At the HSE06 level, monoclinic P21/c HfO$_2$ with 6.25% cation-site Er doping and 1.56% of O sites vacant for charge compensation (stress-free, one quasi-random Hf30Er2O63 cell) (remark: not checked against measurements; 4f levels left out) shows a theoretical band gap (counting any defect levels) of 5.41 eV.

At the PBEsol ΔSCF on r²SCAN+rVV10 geometries level, a surface O atom (bonded to H and Hf, and to Ga of the adsorbate; accepting an H bond from O; 0.1 Å above the adsorbate-free surface's top heavy atom) beside intact adsorbed GaEt3 on monoclinic HfO$_2$($\bar{1}$11) hydroxylated to 2.3 bridged and 2.3 terminal OH groups/nm² (coverage 0.76 per nm²) (remark: its lab check passed, but had no case like this) shows a core-level O 1s binding energy (from the vacuum level of the adsorbate-free surface, calibrated to one measured line) of 536.49 eV and a core-level O 1s binding-energy shift (relative to the substrate's own line) of 1.14 eV.

According to ωB97M-V//ωB97X-D3(BJ), the Zn⁺ + SH dissociation channel of gaseous Zn(SH)⁺ (remark: not checked against measurements) has a dissociation energy at 0 K of 2.53 eV.

According to CCSD(T)//PBE0-D3(BJ), the gas-phase reaction GaH2(iPr) → GaH2 + iPr (remark: not checked against measurements) has a bond dissociation enthalpy at 298 K of 284.8 kJ/mol.

At the r2SCAN level, La replacing Si in the W(110) / a-SiO$_2$ / W(110) stack with 1.8 O atoms per nm² in excess (3.0 Å from the electrode's outer plane at interface 1, at a site bonded to 4 O, 8.8×10¹³ per cm²) (remark: one site in one model; the defect moves or rebonds away from this site; includes another atom's leaving its site; only its sign was checked against measurements) shows a shift of the electron barrier (positive if the effective work function rises) of -0.24 eV.

According to ωB97M-V/C-PCM//B3LYP-D4, the aqueous-phase H$_3$PO$_4$ attack that cleaves the Zr–O bond of the Zr-silicate model cluster Zr(OH)$_3$-OSi(OH)$_3$ (3 further explicit waters, etchant at 1 mol/L, an alternative to the lowest path found, a path on which the metal first binds the new group) (remark: this method missed its lab check; the metal has fewer neighbors than in many solids, so may react far more easily than its film; the metal may hold too few waters; ωB97M-V's barriers on metals are below measured ones; forms with a further bridge, which can be much lower, were left out) has a Gibbs energy barrier at 25 °C (largest rise from the reactants or any minimum reached first) of 72.0 kJ/mol.

At the rev-vdW-DF2 level, the reaction Ru(CH3NC(CH2)NCH3)(Me-amd)* → Ru(Me-amd)* + CH3NC(CH2)NCH3* on Ru(10-11) (Me-amd: N,N'-dimethylacetamidinate) (remark: this method missed its lab check; no saddle was found on the path) shows an energy of the proposed path's top above the adsorbed reactant of 1.85 eV.

At the r²SCAN with spin–orbit coupling level, MoCoB (Pnma) (r2SCAN structure, axes b < a < c) shows a product ρλ of resistivity and mean free path (constant mean free path, along a) of 44.1 ×10⁻¹⁶ Ω m², a product ρλ of resistivity and mean free path (constant mean free path, along b) of 26.3 ×10⁻¹⁶ Ω m², a product ρλ of resistivity and mean free path (constant mean free path, along c) of 43.5 ×10⁻¹⁶ Ω m² and a product ρλ of resistivity and mean free path (constant mean free path, from the conductivity's mean over directions) of 35.8 ×10⁻¹⁶ Ω m².

At the rev-vdW-DF2//r²SCAN+rVV10 level, RuO4 adsorbed on amorphous Si$_3$N$_4$ with 4.3×10¹⁴ cm⁻² NH$_2$ and 4.3×10¹⁴ cm⁻² NH (1.16 nm² cell) (remark: not checked against measurements; an electron probably moves on adsorption; its electronic state is in doubt; one patch of a glass that a learned potential made; the slab has a lower form) shows a molecular adsorption energy (negative if bound) of -0.70 eV.

At the RPBE on r²SCAN geometries level, vacancy-assisted manganese migration in TaC (Fm$\bar{3}$m) (on C's site, paired with a vacancy of C, rich limits set by the pure elements or spontaneous vacancies, ignoring other compounds) (remark: the same calculation in r2SCAN missed its lab check; diffusion in real samples may be far faster) shows an activation energy of diffusion with equilibrium vacancies (Ta-rich) of 1.77 eV and an activation energy of diffusion with equilibrium vacancies (C-rich) of 2.19 eV.

At the ωB97X-D3(BJ) level, gaseous Sb(OEt)2⁻ (singlet, anion of: diethoxoantimony) shows a Hirshfeld charge on the Sb atom of -0.18 e, a least positive Hirshfeld charge on one ethoxo ligand of -0.42 e and a most positive Hirshfeld charge on one ethoxo ligand of -0.40 e.

At the binary-encounter-Bethe (BEB) theory on Hartree-Fock orbitals with an ωB97M-V threshold level, gaseous Fe(CO)3(PH3) (name: tricarbonyl(phosphine)iron) (remark: not checked against measurements; Hartree-Fock's electronic state may differ from DFT's; a ground state's spin is unsure) shows an electron-impact ionization rate coefficient (Maxwellian electrons, kT = 2 eV) of 3.9e-16 m³/s, an electron-impact ionization rate coefficient (Maxwellian electrons, kT = 3 eV) of 2.4e-15 m³/s, an electron-impact ionization rate coefficient (Maxwellian electrons, kT = 5 eV) of 1.5e-14 m³/s and an electron-impact ionization rate coefficient (Maxwellian electrons, kT = 10 eV) of 8.3e-14 m³/s.

According to transition-state theory with Eckart tunneling on PW6B95-D3(BJ)//ωB97X-D3(BJ), the gas-phase addition of H$_2$ to OsO$_4$ to form OsH(O)$_3$(OH) (remark: not checked against measurements; may be far slower at low pressure) has a log10 of the rate constant in cm³ molecule⁻¹ s⁻¹ (100 °C, high-pressure limit) of -41.0, a log10 of the rate constant in cm³ molecule⁻¹ s⁻¹ (200 °C, high-pressure limit) of -35.6, a log10 of the rate constant in cm³ molecule⁻¹ s⁻¹ (300 °C, high-pressure limit) of -31.6 and a log10 of the rate constant in cm³ molecule⁻¹ s⁻¹ (400 °C, high-pressure limit) of -28.6.

According to PBEsol on rescaled r²SCAN geometries, cleavage through a sheet of interstitial H in the (10-10) plane of AlN (P63mc) (wurtzite structure, 3.24 H per nm² or 1 per 2 primitive cells of the plane, neutral cell, cut between atomic planes 1.79 Å apart, with Al and N outermost on both sides) (remark: not checked against measurements; may depend on the slab's thickness) has a change in the relaxed work of separation per H atom (its segregation energy from the crystal to the new surface, negative if it embrittles) of -2.96 eV, a relative change in the relaxed work of separation (from the pure crystal's) of -32.5 % and a relaxed work of separation (both faces together) of 3.16 J/m².

According to r²SCAN + T-matrix and Boltzmann transport, the point defect Zn$_{\mathrm{Si}}$ in 3C-SiC (charge -2, no free-carrier scattering, 1e20 defects/cm³) (remark: this method missed its lab check on dopants that give free carriers; the defect's scattering is probably a little low; may not be converged in the phonon mesh) has a lattice thermal conductivity at 300 K (with only the defect's force-constant change) of 338 W/(m K).

According to TASK, Pt$_2$CdZn (P4/mmm) (remark: not checked against measurements) has a Fermi surface area summed over both spins of 26.2 Å⁻², a mean Fermi velocity of 13.2 ×10⁵ m/s and a density of states at the Fermi level of 0.215 states/(eV atom).